Calculated properties

crystal, space group, case, functional, density of states within about 0.4 eV of the Fermi level [states/eV per atom]
Si₂GeSn, P3m1, "neutral tin vacancy, 36-atom simulation cell", GGA-PBE, 0.219
NbMoS₄, R3m, "neutral niobium vacancy, 24-atom simulation cell", PBE+D3(BJ), 0.290